r²SCAN+rVV10 gives ordered Mg0.2Cd0.8S (R3m, No. 160) a rms displacement along one axis at 298 K (Mg) of 0.122 Å, a rms displacement along one axis at 298 K (Cd) of 0.138 Å and a rms displacement along one axis at 298 K (S) of 0.122 Å.
r²SCAN+U gives CrHfNbO6 (P4_2nm, No. 102) (for T = 600 K) a cubic forces at classical thermal displacements percent of harmonic of 20, a four phonon percent of heat carrying phonons scattering of 12 and a tunnelling percent of conductivity of 18.
DFT-r2SCAN gives hexagonal Pd2Ge (P-62m) a vibrational free energy (50 K) of 25 meV/atom, a vibrational free energy (100 K) of 20 meV/atom, a vibrational free energy (200 K) of -3 meV/atom, a vibrational free energy (298 K) of -38 meV/atom, a vibrational free energy (600 K) of -188 meV/atom and a vibrational free energy (1000 K) of -446 meV/atom.
r²SCAN + spin-orbit coupling gives electron carriers in KErO2 (R-3m, No. 166) a Seebeck coefficient at 600 K (doping 1e+18 per cm³) of -635 μV/K, a Seebeck coefficient at 600 K (doping 1e+19 per cm³) of -437 μV/K, a Seebeck coefficient at 600 K (doping 1e+20 per cm³) of -244 μV/K and a Seebeck coefficient at 600 K (doping 1e+21 per cm³) of -91 μV/K.
DFT-r2SCAN gives PtN2 (Pa-3, No. 205) (for T = 300 K) a frequency below which heat is carried in 100 nm grains (50%) of 158 cm-1 and a frequency below which heat is carried in 100 nm grains (90%) of 524 cm-1.
DFT-r2SCAN predicts that SrAu3In3 (Pmmn, No. 59) has a superconducting temperature at other mu star (0.10) of 0.49 K and a superconducting temperature at other mu star (0.16) of 0.00 K.
r²SCAN + spin-orbit coupling predicts that holes in the valence band of Ag2In2Se3S (C2, No. 5) (remark: The undoped crystal's own electrons and holes change the coefficient by 10 μV/K or more up to 10¹⁸ per cm³ at 600 K and up to 10¹⁹ at 900 K, and the second set's often at heavier doping and lower temperature too. Those values, of which some even have their sign reversed, hang on the gap, and on giving electrons and holes the same relaxation time. r2SCAN usually makes a gap too narrow. HSE06 gives these bands a gap of 1.15 eV) has a Seebeck coefficient at 900 K (doping 1e+18 per cm³) of -66 μV/K, a Seebeck coefficient at 900 K (doping 1e+19 per cm³) of 467 μV/K, a Seebeck coefficient at 900 K (doping 1e+20 per cm³) of 312 μV/K and a Seebeck coefficient at 900 K (doping 1e+21 per cm³) of 153 μV/K.
DFT-r2SCAN predicts that ZnSnAsP (Cc, No. 9) (for T = 600 K) has a lattice thermal conductivity of 9.9 W/(m K), an isotopically pure lattice thermal conductivity of 10 W/(m K), a lattice thermal conductivity in 100 nm grains of 4.0 W/(m K), a lattice thermal diffusivity of 5.8 mm²/s, an isochoric heat capacity of 1.70 MJ/(m³ K) and a heat capacity weighted anharmonic linewidth percent of frequency of 2.0.
DFT-HSE06 predicts that La2MnTiS6 (P2_1/c, No. 14) has an electronic permittivity of 8.46, a refractive index of 2.91, a birefringence of 0.107, a reflectance below the gap of 0.238 and an electronic polarisability of 36.7 Å³ per formula unit.
DFT-r2SCAN predicts that MgTi2O2(PO4)2 (P2_1/c, No. 14) (for T = 600 K) has a cubic forces at classical thermal displacements percent of harmonic of 18, a four phonon percent of heat carrying phonons scattering of 15 and a tunnelling percent of conductivity of 29.
HSE06 + spin-orbit coupling predicts that holes in the valence band of CsCu2Sc3Te6 (C2/m, No. 12) has a highest power factor over relaxation time (300 K) of 2.8 ×10¹⁰ W/(m K² s), a highest power factor over relaxation time (600 K) of 7.3 ×10¹⁰ W/(m K² s) and a highest power factor over relaxation time (900 K) of 13 ×10¹⁰ W/(m K² s).
DFT-r2SCAN predicts that Na3Ca3AlP4 (P6_3mc, No. 186) (for T = 600 K) has a lattice thermal conductivity (a) of 1.1 W/(m K), a lattice thermal conductivity (b) of 1.1 W/(m K) and a lattice thermal conductivity (c) of 1.2 W/(m K).